Simulation summary

[PET-OMAD-S (machine-learned potential)] Pb₂GeSi₇ in No. 44: incompressibility = 66 GPa
[DFT (PBEsol)] WRhO4 in Cmmm: incompressibility = 263 GPa